Computed values

Crystal	Symmetry	Case	Theory	Remark	Substitution energy [eV]
cubic antiperovskite Ca3GeO	Pm-3m	Cu substituting for Ca, 1 in 21	r2SCAN	-	3.04
ordered PtS$_{0.4}$Se$_{0.6}$Te	No. 156	Sb replacing Te (site 4 of 5), 1 in 15	HSE06+D3(BJ)	-	-0.12
TaAt$_{4}$	No. 12	Te replacing At (site 3 of 3), 1 in 24	r2SCAN+D3(BJ)	-	1.13
Y3PbC	Pm-3m	Bi substituting for Pb, 1 in 8	r2SCAN+SOC	-	0.25
Ga$_{2}$Al$_{2}$NP$_{3}$	No. 6	Si replacing Al (site 1 of 4), 1 in 8	r2SCAN	-	1.19
Si$_{7}$C$_{5}$Ge$_{2}$	No. 44	Sb replacing Ge, 1 in 4	PET-MAD-S 1.6 (machine-learned potential)	-	1.42
SnSb$_{4}$Te$_{7}$	No. 164	Ge replacing Sb (site 1 of 2), 1 in 12	vdW-DF-cx	doubtful: it includes the strain energy of another functional's geometry	-0.04
Nb$_{2}$Mn$_{3}$Ge	No. 194	Ta replacing Nb, 1 in 12	HSE06	doubtful: it includes the strain energy of another functional's geometry	0.02